Calculated properties

Task: estimate the r2SCAN result for interstitial Ag in a bond-switching model of normal-density amorphous SiO2 (defect charge -1, energetically preferred site of each cell, arithmetic mean over cells) (remark: the glass is a bond-switching model).
Answer: Bader charge of Ag -0.08 e and net magnetic moment (spin) 0.0 μB

Q: What does r²SCAN ΔSCF give for a strontium dopant on a hafnium site next to an yttrium dopant on a zirconium site in ordered Hf0.5Zr0.5O2 (space group Pc, no. 7) (polar orthorhombic phase, Hf and Zr in alternate (001) planes, charge -1, atom: O with 1 O at 1.49 Å, 1 Hf at 2.08 Å, 1 Y at 2.24 Å and 1 Sr at 2.64 Å, 2.2 Å from the defect) (remark: such values missed their lab check)?
A: The initial-state contribution to the O 1s core-level shift relative to the same site in the perfect crystal is 2.68 eV.

Task: estimate the PBEsol result for the band of the bend of OH bonded to Si (mixed with the Si-O stretch of OH bonded to Si; the lower in wavenumber of 2 such; 2 modes per cell) at the reacting site after the step O-H* + SiMe3Cl → O-SiMe3* + HCl on OH-terminated amorphous SiO2 (4.1 OH nm⁻²) (cell area 1.5 nm²) (remark: such values missed their lab check in r2SCAN+rVV10; one small patch, and a learned potential made the glass; the product may have lower forms).
Answer: intensity-weighted harmonic frequency ΣI_iω_i/ΣI_i 911 cm⁻¹

Q: What does harmonic transition-state theory on optB88-vdW//rev-vdW-DF2 give for the reaction Rh(CH2CHCHCH2)(Cp)* → Rh(CH2CHCCH2)(Cp)* + H* on Rh(111) precovered with 12.7 H per nm² (surface cell area 1.57 nm²) (remark: the same calculation in rev-vdW-DF2 missed its lab check on clean surfaces' barriers; the barrier may be too high, as the path starts above the reactants' lowest state; may be too fast, as any rise to the separated fragments isn't counted)?
A: The log₁₀ of the reaction probability per gas-surface collision at 300 °C, without blocking by the layer is -2.0.

Q: What does HSE06 on r²SCAN geometries give for Al on Cd's site at the Cd core of the 30° Shockley partial in CdTe (space group F-43m) (Burgers vector 1/6⟨112⟩, line along ⟨110⟩, glide plane (111), core structure: glide set, unreconstructed, one defect per 18.5 Å of line) (remark: not checked against measurements)?
A: The equilibrium charge state q at the dislocation core for E_F = E_VBM + E_g/2 is 1 e and the equilibrium charge state q in the bulk for E_F = E_VBM + E_g/2 is 1 e.

Q: What does HSE06 give for an oxygen dopant on a sulfur site next to a selenium dopant on a sulfur site in 2H-molybdenum disulfide (2H, exp. lattice, Q = 0, C1 point symmetry)?
A: The ⟨d(O–Mo)⟩ over 3 Mo neighbors of the defect O is 2.052 angstrom.

Q: What does r2SCAN give for niobium nitride (NbN) (space group Fm-3m, no. 225) ([100] compression with full transverse and shear relaxation) (remark: in r2SCAN the structure is unstable, or nearly so, even before it's strained)?
A: The true stress in compression at 27% strain is 408.0 GPa and the true stress in compression at 28% strain is 421.3 GPa.

Q: What does r²SCAN with HSE06 band edges give for Sn on Al's site in GaAl3P4 (space group P-43m) (an ordered alloy, in the growth that favours it most, with chemical potentials relative to the elements of 0 eV for Sn and -1.39 eV for Al) (remark: not checked against measurements)?
A: The formation energy E_f of the defect with charge +1 for a Fermi level at the top of the valence band is -1.09 eV, the formation energy E_f of the defect with charge -1 for a Fermi level at the top of the valence band is 3.96 eV and the ΔH_f (E_F = E_VBM + E_g/2) is 0.06 eV.

Q: What does r2SCAN give for the C interstitial near the SiO2/4H-SiC(1-100) interface (2.4 Å into 4H-SiC from interface 1, configuration with 1 C + 2 Si neighbours in the +2 state and 1 C + 3 Si in the -2 state) (remark: one site in one model; its depth differs with its charge; the same calculation in HSE06 missed its lab check)?
A: The +2/+1 CTL referenced to the 4H-SiC VBM is 0.47 eV and the -1/-2 CTL referenced to the 4H-SiC VBM is 2.47 eV.

Q: What does DD-PBE0 + transition-state theory with r²SCAN prefactors give for O interstitial defect in amorphous InGaZnO4 (mean across sites) (remark: a learned potential made the glass; not checked against measurements; it may sooner change its charge at some sites; a lower hop is often missed)?
A: The log10 of the lowest-barrier hop rate per second, charge -2, spare oxide ion moving on, at 100 °C is 0.4, the log10 of the lowest-barrier hop rate per second, charge -2, spare oxide ion moving on, at 250 °C is 4.0 and the log10 of the lowest-barrier hop rate per second, charge -2, spare oxide ion moving on, at 400 °C is 6.1.

Task: estimate the HSE06 result for Sr on Hf's site next to a vacancy of O in monoclinic HfO2 (space group P21/c) (charge -1, spin 1/2, on the O site with 3 Hf at a mean 2.08 Å, about C1 symmetry, nucleus: O with 3 Hf at 2.06 to 2.13 Å, 2.13 Å from the atom with the most spin).
Answer: smallest-magnitude principal value of the ¹⁷O hyperfine tensor -6.17 MHz, oxygen-17 hyperfine interaction tensor eigenvalue with the middle absolute value -6.40 MHz, ¹⁷O HFC principal value A_ii (greatest in magnitude) -13.6 MHz and A_iso^core(¹⁷O) 1.65 MHz

Q: What does HSE06 give for interstitial Cr in Ge4SeS3 (space group P-1) (an ordered alloy)?
A: The nearest-neighbor Cr-S distance (charge state +3) is 2.36 angstrom, the nearest-neighbor Cr-S distance (charge state +2) is 2.37 angstrom, the nearest-neighbor Cr-S distance (charge state +1) is 2.40 angstrom and the nearest-neighbor Cr-S distance (charge state 0) is 2.28 angstrom.

Task: estimate the r²SCAN+rVV10//rev-vdW-DF2 result for the dissociation of adsorbed CH3CHCH3 into adsorbed CH3CHCH2 and H on the Si/Ti-terminated Ti5Si3(0001) surface (remark: the same calculation in rev-vdW-DF2 missed its lab check; run without spin, with rev-vdW-DF2's change with spin added; the program warned about an electronic state; the barrier may be too low, as DFT didn't follow the whole path).
Answer: reaction barrier measured from the adsorbed reactant 0.87 eV

Q: What does HSE06 on r²SCAN+rVV10 geometries give for polar orthorhombic ZrO2 (space group 29) with cation-site Zn at 3.12% and compensating O vacancies on 1.56% of the O sublattice ((111) film, ε_xx = ε_yy = 0%, single SQS cell (Zr31ZnO63), lowest unconstrained switching pathway found, 32 f.u. switched)?
A: The calculated band gap (at the transition state) is 5.43 eV.

Task: estimate the r2SCAN result for a Ga atom (bonded to 4 O; 3.53 Å from the defect) at interstitial H (charge +1; as a hydroxyl; nearest metals Ga at 2.4 Å, Zn at 2.6 Å, Ga at 2.7 Å, Ga at 3.3 Å and In at 3.4 Å) in amorphous multicomponent oxide with In, Ga and Zn cations in a mole ratio of 1:2:1 (remark: not checked against measurements; a learned potential made the glass; without the cell's charged background, about 0.2 eV higher per unit of positive charge; with the core hole its sign may differ).
Answer: Ga 1s XPS binding energy shift (initial-state approximation) referenced to the mean of all Ga sites in the defect-free film 0.09 eV and defect-induced initial-state shift in the Ga 1s binding energy of the same atom 0.09 eV

Q: What does G0W0@ωB97X-D3(BJ)//ωB97X-D3(BJ) give for gaseous SiPh(OMe)2 (name: dimethoxo(phenyl)silicon) (remark: not checked against measurements)?
A: The E_B of occupied level 19 (numbered from the HOMO, degenerate levels grouped) is 15.9 eV, the E_B of occupied level 20 (numbered from the HOMO, degenerate levels grouped) is 16.4 eV, the E_B of occupied level 21 (numbered from the HOMO, degenerate levels grouped) is 17.0 eV, the E_B of occupied level 22 (numbered from the HOMO, degenerate levels grouped) is 17.8 eV, the E_B of occupied level 23 (numbered from the HOMO, degenerate levels grouped) is 19.4 eV and the E_B of occupied level 24 (numbered from the HOMO, degenerate levels grouped) is 22.6 eV.

Task: estimate the r²SCAN+rVV10 result for an MFM capacitor at V = 0 (film: Pca21 Hf0.5Zr0.5O2 (001), both electrodes: TaN (111) with Ta termination) (8 cation planes thick, ordered alloy, rock-salt TaN strained to fit the film, abrupt single-domain model, polarization counted from cubic fluorite, with 1 O added for each outermost cation at its top interface, polarized toward the top interface, planes counted from the interface that the polarization points away from) (remark: not checked against measurements; an electrode reconstructed).
Answer: layer-resolved out-of-plane cation–anion polar shift (cation layer 2) 0.26 angstrom, layer-resolved out-of-plane cation–anion polar shift (cation layer 3) 0.27 angstrom, layer-resolved out-of-plane cation–anion polar shift (cation layer 4) 0.27 angstrom, layer-resolved out-of-plane cation–anion polar shift (cation layer 5) 0.27 angstrom, layer-resolved out-of-plane cation–anion polar shift (cation layer 6) 0.27 angstrom and layer-resolved out-of-plane cation–anion polar shift (cation layer 7) 0.27 angstrom

Task: estimate the r2SCAN result for an aluminum dopant on a magnesium site next to a boron dopant on a magnesium site in magnesium oxide (MgO) (charge +1, Cs symmetry, local vibrational mode: the highest of 3) (remark: its lab check passed, but had no case like this).
Answer: isotopic shift Δν in the harmonic approximation (¹⁰B relative to ¹¹B at the B atom of the defect) 26.1 cm⁻¹

Task: estimate the RPBE//r²SCAN+rVV10 result for the reaction N-SiH(NMe2)2* + N → N-Si(NMe2)2* + NH (hydrogen abstraction by a radical; following N-H* + SiH(NMe2)3 → N-SiH(NMe2)2* + HNMe2; the grafted Si is bonded to one NH of the surface) on β-Si3N4(0001) with 6.0 NH2 and 6.0 NH per nm² (1.50 nm² cell) (remark: not checked against measurements; no other adsorption site was searched).
Answer: initial-state adsorption energy ΔE_ads (negative if energetically favourable) 0.05 eV

Task: estimate the r²SCAN+rVV10 result for a C atom (in C9H24N3Zr; bonded to 3 H and N; one of 3 alike) of the adsorbed product of the step O-H* + Zr(NEtMe)4 → O-Zr(NEtMe)3* + HNEtMe on hydroxylated monoclinic ZrO2(001), with 7.5 bridging OH per nm² (coverage 0.93 per nm²) (remark: the product may have lower forms).
Answer: min. C-H bond distance 1.09 angstrom, max. C-H bond distance 1.10 angstrom, bond length d(C-N) 1.45 angstrom and vertical distance above the highest heavy atom of the adsorbate-free surface 1.8 angstrom

Task: estimate the DD-r²SCAN result for a fluorine dopant on an oxygen site next to a titanium dopant on a hafnium site in hafnon (hafnium silicate) (most stable configuration of each charge state) (remark: not checked against measurements).
Answer: V_rel (q = -1, E_F = VBM) 5.8 Å^3 and defect relaxation volume in charge state -1 at E_F = E_CBM 1.9 Å^3

Task: estimate the r²SCAN+rVV10 result for an isolated Mn adatom at the A step of stepped Re(0001) (square microfacet) (remark: this method missed its lab check on barriers; functionals disagree on its spin).
Answer: terrace hopping barrier, upper terrace 0.049 eV, E_a for hopping along the step foot 0.419 eV, descent saddle-point energy for the hop mechanism, relative to the upper-edge adsorption site 0.394 eV, Schwoebel barrier for hopping over the step edge (descent saddle less terrace saddle) 0.433 eV, E_a for step descent by exchange (initial state at the upper step edge) 0.847 eV and ES barrier for descent by exchange, E_saddle(step) − E_saddle(terrace) 0.886 eV

Q: What does HISS give for V_O near the SiO2/Si0.75Ge0.25(001) interface, Si0.75Ge0.25 strained to Si (5.7 Å into the amorphous SiO2 from interface 1, total charge 0, reaction: Si-Si + a free H atom → Si• + H-Si, or a bridge of H) (remark: one path at one site in one model; may include a change elsewhere in the stack; not checked against measurements)?
A: The initial-state energy relative to the neutral site and a free H atom is 0.02 eV, the transition-state energy with respect to the separated neutral site and free H atom is 0.07 eV and the E_FS relative to neutral site + free H atom is -2.02 eV.

Q: What does HSE06 on r²SCAN geometries give for an O atom (bonded to 1 Ga and 2 Zn; to 1 Ga and 3 Zn without the defect; 2.84 Å from the defect) at an O vacancy (charge 0; the missing O was bonded to 1 Ga and 3 Zn; nearest metals Zn at 1.6 Å, Ga at 1.6 Å, Zn at 2.4 Å, Zn at 2.4 Å and Ga at 3.2 Å) in amorphous gallium-zinc oxide (1:5 Ga:Zn) (remark: such values missed their lab check; a learned potential made the glass)?
A: The electric quadrupole coupling constant C_Q of the O-17 nucleus is 5.77 MHz.

Task: estimate the r²SCAN+rVV10 with PBEsol's Born charges and ε∞ result for perovskite SrZrO3 with 1 Sr replaced by Cd in a supercell of 8 formula units (zero stress, Pm, pseudocubic a ≤ b ≤ c, monodomain, 0 K, clamped) (remark: not checked against measurements; the cell is polar, so this may be a frozen ferroelectric's response).
Answer: a-axis relative permittivity between −1 and +1 MV/cm 36.6, electric-field-induced polarisation at 1 MV/cm along the stiffer of the ±a directions 3.13 μC/cm2, dielectric energy density under 1 MV/cm applied in the less polarizable sense along a 1.55 J/cm³, field-induced polarization along a at 1 MV/cm (softer sense) 3.18 μC/cm2 and stored energy density ∫E dP from 0 to 1 MV/cm along a, in the softer sense 1.60 J/cm³

Task: estimate the ωB97M-V//ωB97X-D3(BJ) result for the gas-phase dissociation W(CO)5(py)⁺ → W(CO)5⁺ + pyridine (py: pyridine) (remark: not checked against measurements; far from the other functionals).
Answer: ΔE of dissociation at 0 K 2.64 eV

Q: What does r2SCAN give for a Zn atom (bonded to 4 O; 3.56 Å from the defect) at interstitial H (charge -1; as a hydroxyl; nearest metals Zn at 2.5 Å, Zn at 2.6 Å, In at 2.8 Å, Ga at 3.0 Å and In at 3.2 Å) in amorphous multicomponent oxide with In, Ga and Zn cations in a mole ratio of 2:1:3 (remark: not checked against measurements; a learned potential made the glass; it may ionize in a larger cell; metals trap two of the electrons, and in HSE06 such forms are almost never as stable as charge +1; includes a lasting rearrangement of the glass; without the cell's charged background, about 0.2 eV higher per unit of positive charge; with the core hole its sign may differ)?
A: The Zn 1s XPS binding energy shift (initial-state approximation) referenced to the mean of all Zn sites in the defect-free film is -0.25 eV and the defect-induced initial-state shift in the Zn 1s binding energy of the same atom is -0.06 eV.

Task: estimate the HSE06 result for Mn on In's site in zinc-blende InSb (space group F-43m) (remark: a further charge may be stable; this method missed its lab check).
Answer: maximum stable charge state 0.00 e and lowest charge state that is stable -1 e

Task: estimate the HSE06 on r²SCAN+rVV10 geometries result for AlN with dual cation substitution by Mg (8.33%) and Zr (8.33%) in the layered-hexagonal (h-BN-type) phase, layers held planar (epitaxially strained to the (0001) plane of the wurtzite phase at -3% biaxial strain, single Al40Mg4Zr4N48 SQS) (remark: not checked against measurements).
Answer: VBM relative to the wurtzite film's VBM (anion-aligned) 1.24 eV and conduction band minimum relative to that of the wurtzite film, aligned at the anions 0.44 eV

Task: estimate the RPBE ΔSCF on r²SCAN+rVV10 geometries result for a Si atom (bonded to H, and to 3 W of the surface) of intact adsorbed Si2H6 on bare W(110) (coverage 0.88 per nm²) (remark: its lab check passed, but had no case like this; partly dissociated, with a bond stretched by over 18%; at best metastable, as a reacted form is lower).
Answer: Si 2p3/2 core-level binding energy relative to E_F (calibrated against one experimental peak) 99.99 eV

Q: What does HISS give for a zinc dopant on a boron site in cubic boron nitride (total magnetic moment 2 μB for q = +1 and 1 μB for q = 0) (remark: this method missed its lab check)?
A: The transition level ε(1+/0) measured from the VBM is 0.25 eV and the transition level ε(1+/0) measured down from the CBM is 6.40 eV.

Q: What does r2SCAN give for Co substituting for Al at the coincidence interface of RuAl(110) with Si-terminated 3C-SiC(111) (substituting for Al 1.4 Å from the interface plane, one solute atom per 1.64 nm², matched at 13:20 surface cells, rotated by 16.1°, SiC strained by 0.8% and -1.3%) (remark: not checked against measurements; an idealized interface, with no sites tried inside the SiC)?
A: The bulk-to-segregation-site energy difference for the solute, substitutional in bulk RuAl as reference (negative = exothermic segregation) is -0.56 eV.